Simulation summary

Calculations on the gas-phase dissociation aniline → C6H6N (SMILES [NH]c1ccccc1) + H with r2SCAN-D4//ωB97X-D3(BJ) (remark: not checked against measurements) yield a bond dissociation energy at 0 K of 3.70 eV.
Calculations on one Ag atom on free-standing graphene with a single C vacancy under 4% biaxial tensile strain with RPBE on r2SCAN+rVV10 geometries (remark: not checked against measurements; leaving the opening costs more) yield a barrier to pass through the sheet from where it lands of 1.91 eV.
Calculations on the gas-phase reaction Hf(MeCp)(NEt2)3 → Hf(MeCp)(NEt2)2 + NEt2 with a collision-limit estimate on ωB97M(2)//PBE0-D3(BJ) (remark: not checked against measurements) yield a log10 of an upper bound on the high-pressure rate constant in s⁻¹ (200 °C) of -20.4, a log10 of an upper bound on the high-pressure rate constant in s⁻¹ (300 °C) of -13.1 and a log10 of an upper bound on the high-pressure rate constant in s⁻¹ (400 °C) of -8.1.
With optB88-vdW//rev-vdW-DF2, we obtain for CuCl adsorbed on Cu(111) (remark: the same calculation in rev-vdW-DF2 missed its lab check) an adsorption energy (negative if bound) of -2.46 eV and a formation energy (against Cu(s), HCl(g) and H2(g)) of -0.44 eV.
Calculations on the gas-phase reaction Rh(iPr-amd)3 + H2 → RhH(iPr-amd)2 + HiPr-amd (iPr-amd: N,N'-diisopropylacetamidinato) with PBE0-D3(BJ) (remark: not checked against measurements) yield a reaction enthalpy at 298 K of 52.6 kJ/mol and a reaction entropy at 298 K and 1 bar of 141 J/(mol K).
Calculations on the reaction [C6H6N]* + MoCl5 → Cl* + [C6H6N]MoCl4 at a full inhibitor layer of aniline (bound by aniline + OH* → C6H6N* + H2O; 4.2 per nm²) on amorphous HfO2 with 6.7 OH per nm² (1.19 nm² cell) with optB88-vdW//r2SCAN+rVV10 (remark: not checked against measurements; from a constrained structure, not a true saddle; one patch of a glass that a learned potential made; the adsorbed precursor is ionized, so this holds only at about one per cell) yield an activation barrier (from the adsorbed state) of 1.19 eV.
With CCSD(T)//ωB97X-D3(BJ), we obtain for the process BCl(g) + e⁻ → B⁺(g) + Cl(g) + 2e⁻ (remark: not checked against measurements) a thermochemical threshold energy at 0 K of 13.44 eV.
With r²SCAN, we obtain for W on the Si site at the coincidence interface between tetragonal WSi₂(110) and Ta-terminated TaN(0001) in the WC structure (antisite coverage of 1 per 0.71 nm², lattice matching 4:9 (surface cells), θ = 0.2°, ε(TaN) = 3.1%, 2.3%) (remark: this method missed its lab check; an idealized interface, with no sites tried inside the TaN; the host has moments that may be an artifact; the conductor would break within itself first) a Rice-Wang change in the work of separation per antisite atom (negative if embrittling) (antisite atom on the WSi2 fracture surface) of -0.35 eV and a change in the work of separation per area (antisite atom on the WSi2 fracture surface) of -0.08 J/m².
With CCSD(T)//ωB97X-D3(BJ), we obtain for the gas-phase EI fragmentation pathway AlHF₂ + e⁻ → AlF₂ + H⁺ + 2e⁻ (remark: not checked against measurements) a thermochemical threshold energy at 0 K of 17.27 eV.
Calculations on the reaction PH3(g) → PH2* + H* (dissociative adsorption; PH2 goes to the Ga atom and H to the As atom) at two top atoms that surface each other across a trough (bare Ga and bare As) on clean (110)-oriented GaAs surface (1.35 nm² supercell) with HSE06-D3(BJ)//r2SCAN+rVV10 (remark: r2SCAN+rVV10 missed its lab check on barriers) yield an activation barrier (from the adsorbed state) of 0.69 eV, a transition-state energy (relative to the separated reactants) of -0.27 eV and a reverse barrier of 0.15 eV.
With RPBE//r2SCAN+rVV10, we obtain for the reaction 1/2 O2(g) → O(surface) on TiN (100) surface, bare before adsorption, with 2.8 × 10¹⁴ O atoms/cm² adsorbed (0.71 nm² supercell) (remark: not checked against measurements; a rebuilt layer, which a real surface needn't reach) a mean reaction energy (from zero up to this coverage) of -2.75 eV and a mean reaction energy (from 1.4 per nm² up to this coverage) of -2.61 eV.
Calculations on the gas-phase dissociative electron attachment e⁻ + HfEtCl2 → HfCl2 + C2H5⁻ with B2GP-PLYP-D3(BJ)//ωB97X-D3(BJ) (remark: not checked against measurements; spin-contaminated) yield a thermochemical threshold energy at 0 K of 3.25 eV.
Calculations on HfCl₄/fluorinated rutile-TiO₂(110) (F_t 5.2 nm⁻², F_br 5.2 nm⁻²) (molecularly adsorbed at 0.87 per nm²) with r2SCAN+rVV10 (remark: the surface is metastable, as it has a lower form) yield a deformation energy of the surface of 2.01 eV, a deformation energy of the adsorbate of 1.60 eV, an interaction energy of the deformed adsorbate and surface of -4.33 eV, a nonlocal dispersion term of the adsorption energy of -0.48 eV, a zero-point energy change on adsorption of 0.03 eV and a highest harmonic wavenumber of the adsorbate of 387 cm-1.
With HSE06 on r2SCAN geometries, we obtain for an O atom (bonded to 1 In and 3 Zn; 3.08 Å from the defect) at an O vacancy (charge +2; the missing O was bonded to 2 In and 2 Zn; nearest metals In at 2.4 Å, Zn at 2.5 Å, Zn at 2.5 Å, In at 2.7 Å and Zn at 3.0 Å) in amorphous 5:1:3 indium-gallium-zinc oxide (remark: such values missed their lab check; a learned potential made the glass) a quadrupole coupling C_Q of ¹⁷O of 2.13 MHz.
Calculations on rutile TiO₂ with 2 Sc_Ti and 1 V_O per 8-f.u. cell (most stable configuration found, (101)-oriented film pseudomorphic on IrO₂, P1 symmetry, axes of the ideal rutile cell) with GGA-PBEsol (remark: not checked against measurements; undoped rutile TiO2 comes out much too soft; includes local shifts around the defects) yield a mean polar displacement of Ti along a of 0.052 Å, a mean polar displacement of Ti along b of 0.050 Å, a mean polar displacement of Ti along c of 0.001 Å and an ionic polarization from formal charges of 7.6 μC/cm².
Calculations on STHs (O-O peroxide defect, q = +2) in a-Ga-Zn-O (Ga/Zn = 1/1) (in the few-Å vicinity of a VBM O atom, initially threefold coordinated by Zn (1.89, 1.90, 1.91 Å)) with DD-PBE0 (remark: a learned potential made the glass; not checked against measurements, and a related check on crystals missed; one site in one model) yield a transition level below conduction band (+2/0) of 2.95 eV and a transition level above valence band (+2/0) of 1.16 eV.
With PBEsol ΔSCF on r2SCAN+rVV10 geometries, we obtain for a C atom (in C5H7O2; bonded to 3 H and C; C-C 1.53 Å) of reacted acetylacetone (enol) (split into C5H7O2 (on Al and N) and H (on N)) on clean AlN(101̄0) (areal coverage of 1.08 per square nanometer) (remark: its lab check passed, but had no case like this; other products may be lower) a core-level C 1s binding energy (from the vacuum level of the adsorbate-free surface, calibrated to one measured line) of 288.72 eV.
Calculations on the Langmuir–Hinshelwood step Zn(C₂H₅)* + RhCl₃* → Zn(C₂H₅)Cl* + RhCl₂* on Rh(111) with optB88-vdW//rev-vdW-DF2 (remark: the same calculation in rev-vdW-DF2 missed its lab check; only an estimate, as no saddle converged; a reactant or product has no intact minimum) yield an activation barrier from the separately adsorbed reactants of 0.00 eV.
With r2SCAN-D4/SMD//B3LYP-D4, we obtain for the reaction in water with HF and SiF₃(OSi(OSiH₃)₃) as reactants and SiF₄ and Si(OH)(OSiH₃)₃ as products (1 mol dm⁻³ in pure water, undissociated forms, no explicit solvent) (remark: checked against only a few measurements; the continuum hydrates HF too weakly) a Gibbs energy of reaction at 25 °C of -19.6 kJ/mol.
With a collision-limit estimate on r2SCAN-D4//PBE0-D3(BJ), we obtain for the gas-phase reaction Hf(NCO)4 → Hf(NCO)3 + NCO (remark: not checked against measurements) a log10 of an upper bound on the high-pressure rate constant in s⁻¹ (200 °C) of -37.6, a log10 of an upper bound on the high-pressure rate constant in s⁻¹ (300 °C) of -27.7 and a log10 of an upper bound on the high-pressure rate constant in s⁻¹ (400 °C) of -20.7.
Calculations on dissociative ionization of gaseous WCl₃(OH) by electron impact to give WCl₃ + OH⁺ + 2 e⁻ with ωB97M-V//ωB97X-D3(BJ) (remark: not checked against measurements) yield a thermochemical threshold energy at 0 K of 17.14 eV.
With r2SCAN+rVV10, we obtain for tricarbonyl(trimethylenemethane)ruthenium adsorbed on a full inhibitor layer of CF3COOH (bound by CF3COOH + NH2* → C2O2F3* + NH3; 3.4 per nm²) on amorphous Si₃N₄ with 4.3×10¹⁴ cm⁻² NH₂ and 4.3×10¹⁴ cm⁻² NH (surface cell area 1.16 nm²) (remark: not checked against measurements; one patch of a glass that a learned potential made; the slab has a lower form) a molecular adsorption energy (negative if bound) of -0.61 eV.
With a collision-limit estimate on r2SCAN-D4//PBE0-D3(BJ), we obtain for the gas-phase reaction Co(nacnac)3 → Co(nacnac)2 + nacnac (nacnac: N,N'-dimethyl-2,4-pentanediiminato) (remark: not checked against measurements; the functionals disagree widely; at the collision or kT/h limit) a log10 of an upper bound on the high-pressure rate constant in s⁻¹ (400 °C) of 13.1.
Calculations on Li at the Zr position (LiZr) in monoclinic ZrO₂ (total spin moment of 0 μB in the -1 charge state and 1 μB in the -2 charge state) with DD-r2SCAN (remark: one charge is never the lowest (negative U)) yield a mass-weighted displacement ΔQ between the charge states (-1/-2) of 6.22 amu^½ Å and a largest displacement of an atom between the charge states (-1/-2) of 0.88 Å.